First-principles data

Formula	Symmetry	Method	Total energy with respect to the Pmc21 structure [meV per atom]
ordered Mg<sub>0.5</sub>Zn<sub>0.5</sub>O	#156	RPBE	1.53